Simulation summary

At the r²SCAN-D4//ωB97X-D3(BJ) level, gas-phase dissociative attachment (e + Sb(CF3)Cl2 → CF3 + SbCl2⁻) (remark: not checked against measurements; a ground state's spin is unsure) shows a thermodynamic threshold (T = 0 K) of 0.37 eV. According to RPBE, phosphorus atom replacing aluminum at the Σ3 [1-10](112) symmetric tilt grain boundary in RhAl of CsCl type (area per solute atom of 0.87 nm²) (remark: not checked against measurements) has a Rice-Wang change in work of separation per solute atom, solute at its most stable site on either fracture surface (negative if embrittling) of -1.56 eV. At the GGA-PBEsol level, layer-ordered wurtzite ZnO with Mg on 25% of cation sites, all in every second (0001) cation layer (stress-free Zn36Mg12O48 supercell, coherent polarization reversal via the layered hexagonal structure) (remark: not checked against measurements) shows a transition-state energy for polarization switching, relative to the initial polar state of 74.2 meV per formula unit and an energy difference between the reversed and initial states at fixed dopant positions of 0.1 meV per formula unit. At the HSE level, Sb adatom on free-standing monolayer 2H-MoTe2 (remark: such sites, shapes and spins missed their lab check) shows a Bader charge on Sb (q = 0) of -0.02 e, a μ_spin, net, at charge -1 of 0.0 μ_B, a d_min(Sb–Te) in charge state -1 of 2.62 angstrom, a z(Sb) − z(outer atomic plane), charge state q = -1 of 2.54 angstrom and a Bader charge on Sb (q = -1) of -0.24 e. At the ωB97M-V//ωB97X-D3(BJ) level, gaseous NF2Cl (name: chlorodifluoroamine) shows a ΔE_relax (cation, neutral geometry → cation geometry) of -0.93 eV. At the r²SCAN+rVV10//rev-vdW-DF2 level, solid Zr(C14H24N)(C7H7) (C14H24N has SMILES Cc1c(C(C)(C)C)[n-]c(C(C)(C)C)c1C, C7H7 has SMILES C1=CC=C[CH-]C=C1) (molecular crystal, space group P212121, 4 formula units per primitive cell) (remark: the same calculation in rev-vdW-DF2 missed its lab check on differences between like compounds) shows a sublimation energy at 0 K without ZPE of 132.1 kJ mol⁻¹ and a heat of sublimation at 298 K (approximated as static energy − 2RT) of 127.2 kJ mol⁻¹. At the ωB97M-V//r²SCAN+rVV10 level, butanal adsorbed on Si(100)-(2×1), with one H on each dimer atom (molecularly adsorbed at 0.85 per nm²) (remark: not checked against measurements; at best metastable, as a reacted form is lower in r2SCAN+rVV10) shows an energy of adsorption, negative when adsorption is favorable of -0.44 eV. According to LAK on r²SCAN geometries, an O atom (bonded to 3 In and 1 Zn at 1.97 to 2.32 Å) in amorphous InGaZnO4 (cooled at 270 K/ps) (defect-free, quenched sample 4) (remark: such values missed their lab check; a learned potential made the glass) has a ¹⁷O QCC (C_Q) of 2.10 MHz. At the r²SCAN level, wurtzite AlN with Zn on 8.33% of the cation sites and Zr on 8.33% of the cation sites ((0001) film at 0% biaxial strain, one quasi-random Al40Zn4Zr4N48 cell) (remark: not checked against measurements) shows a clamped static relative permittivity perpendicular to the c axis of 8.87 and a static relative permittivity εr along c at constant strain of 11.76. At the harmonic transition-state theory on RPBE//rev-vdW-DF2 level, the reaction Rh(acac)2* + O* → Rh(acac)* + CH3C(O)2CHC(CH3)O* on Rh(211) (acac: acetylacetonate) (remark: DFT didn't follow the whole path; further bonds break past the saddle) shows a base-10 logarithm of the per-site forward rate constant in s⁻¹ at 200 °C and unit coverages of -4.1, a base-10 logarithm of the per-site forward rate constant in s⁻¹ at 300 °C and unit coverages of -1.1, a base-10 logarithm of the per-site forward rate constant in s⁻¹ at 400 °C and unit coverages of 1.0 and a 300 °C reverse rate constant per site at unit coverages, log10(k/s⁻¹) of 10.2. According to ωB97M-V/C-PCM//B3LYP-D4, the aqueous reaction CH3C(O)OOH + H15FSi10 (SMILES F[SiH]1[SiH]2[SiH2][SiH]3[SiH2][SiH]([SiH2]2)[SiH2][SiH]1[SiH2]3) → CH3COOH + H15FOSi10 (SMILES F[SiH]1O[SiH]2[SiH2][SiH]3[SiH2][SiH]([SiH2]2)[SiH2][SiH]1[SiH2]3) (undissociated molecules at 1 mol/L in pure water, no explicit solvent) (remark: checked against only a few measurements) has a Gibbs free energy of reaction at 25 °C of -503.8 kJ mol⁻¹. According to HSE06 (partly with r²SCAN force constants) + T-matrix and Boltzmann transport, the Br_N defect in AlN (1E20 defects/cc, defect charge +2, free-carrier scattering off) (remark: the same calculation in r2SCAN missed its lab check on dopants that give free carriers; the defect's scattering is probably a little low) has an avg. phonon-defect scattering rate (ΔIFC only, f = 2 THz) of 0.19 ns⁻¹, an avg. phonon-defect scattering rate (ΔIFC only, f = 3 THz) of 1.3 ns⁻¹, an avg. phonon-defect scattering rate (ΔIFC only, f = 4 THz) of 5.5 ns⁻¹, an avg. phonon-defect scattering rate (ΔIFC only, f = 6 THz) of 150 ns⁻¹, an avg. phonon-defect scattering rate (ΔIFC only, f = 8 THz) of 140 ns⁻¹ and an avg. phonon-defect scattering rate (ΔIFC only, f = 12 THz) of 140 ns⁻¹. At the ωB97M-V//ωB97X-D3(BJ) level, gaseous TaO(OMe)3 (name: trimethoxooxotantalum) shows an O 2p contribution to the orbital from which the electron is removed in vertical ionisation of 78 %, a H 1s contribution to the orbital from which the electron is removed in vertical ionisation of 14 %, a C 2p contribution to the orbital from which the electron is removed in vertical ionisation of 7 % and a root-mean-square radius of the orbital emptied on vertical ionisation of 2.5 angstrom. According to r²SCAN, LiNbO3 [R3c] (LiNbO3 structure, under uniaxial tensile stress along [2-1-13]) has a length of the most stretched Nb–O bond at 0% tensile strain of 2.135 angstrom, a length of the most stretched Nb–O bond at 1% tensile strain of 2.165 angstrom, a length of the most stretched Nb–O bond at 2.5% tensile strain of 2.218 angstrom, a length of the most stretched Nb–O bond at 5% tensile strain of 2.317 angstrom, a length of the most stretched Nb–O bond at 7.5% tensile strain of 2.444 angstrom and a length of the most stretched Nb–O bond at 8.8% tensile strain of 2.514 angstrom. According to PBE0-D3(BJ)//ωB97X-D3(BJ), the gas-phase dissociative ionization e⁻ + SiMe(SiH3) → Si(SiH3) + CH3⁺ + 2 e⁻ (remark: not checked against measurements) has a thermodynamic threshold (T = 0 K) of 12.97 eV. At the BEEF-vdW on rescaled rev-vdW-DF2 geometries level, a single Hf dopant replacing a host atom 4.6 Å under the Nb(110) surface (remark: the same calculation in rev-vdW-DF2 missed its lab check on pure metals) shows an E_sub (Hf replacing Nb, solid Hf and Nb as references) of 0.23 eV. According to rev-vdW-DF2, an ordered monolayer of the amine C18H39N (R-NH2 → RNH2*, R = octadecyl) on bare Cu(100) (5.26 molecules per nm², 2 per cell) (remark: this kind of calculation missed its lab check; such tilts were far too large; not every molecule is bonded to the surface) has a mean chain tilt from the substrate normal of 23.5 degrees. According to PBEsol in Quantum ESPRESSO on r²SCAN+rVV10 geometries, an m-Hf0.5Zr0.5O2 (-111) slab in vacuum (P21/c, 4 cation layers) (Hf planes alternating with Zr planes, no capping or adsorbates) (remark: not checked against measurements) has a surface energy per unit area (mean of both faces) of 1.14 J/m². According to ωB97M-V without VV10//ωB97X-D3(BJ), gaseous CoFCl2 (name: dichlorofluorocobalt) (remark: not checked against measurements) has an orientationally averaged static electronic polarizability of 9.37 Å^3. At the one-shot HSE06 on r²SCAN+rVV10 orbitals and geometries level, free-standing α-Al2O3 in the corundum structure (R-3c, (11-20) slab, thickness = 6 cation layers) (indices based on a 4.8 × 4.8 × 13.0 Å unit cell, bare surfaces) (remark: this method missed its lab check; the k-mesh can miss a band edge) shows an ionisation energy I from bulk Ev (mean of top and bottom faces) of 9.64 eV. According to r²SCAN, B1-phase GaN with Ca occupying 4.17% and Ta occupying 2.08% of cation sites (zero stress, one Ga45Ca2TaN48 special quasirandom structure (SQS)) (remark: not checked against measurements) has a lattice parameter a of 4.257 angstrom. According to RPBE, Ge on Co's site in fluorite-type CoSi2 [Fm-3m] (remark: not checked against measurements) has a triply degenerate eigenvalue of the elastic dipole tensor (> 0 for dilatation of the crystal) of 12.2 eV. At the DD-PBE0 level, interstitial oxygen in amorphous gallium zinc oxide (Ga:Zn = 1:5) (peroxide-type site, coordination in charge state 0: O_a (Ga 1.94 Å, Zn 2.05 Å, Zn 2.23 Å), O_b (Zn 1.97 Å, Zn 2.14 Å)) (remark: a learned potential made the glass; not checked against measurements, and a related check on crystals missed; one site in one model) shows an Ec − ε(0/2-) of 1.56 eV and an ε(0/2-) − Ev of 2.03 eV. According to LC-ωPBE-D3(BJ)/SMD//B3LYP-D4, HCl attack on a Ga(OH)2(H2O)-NHGa(OH)2(H2O) cluster representing GaN with Ga–N bond rupture in aqueous medium (with 3 extra waters treated explicitly, 1 mol L⁻¹ preassembled etchant, metal first coordinates the incoming group) (remark: this method missed its lab check; the metal has fewer neighbors than in many solids, so may react far more easily than its film; the metal may hold too few waters; ωB97M-V's barriers on metals are below measured ones; forms with a further bridge, which can be much lower, were left out) has a Gibbs free energy barrier at 25 °C (largest rise from the reactants or any preceding minimum) of 62.3 kJ mol⁻¹ and a per-bond log10 TST rate (rate in s⁻¹) for 1 M preassociated etchant at T = 25 °C of 1.9.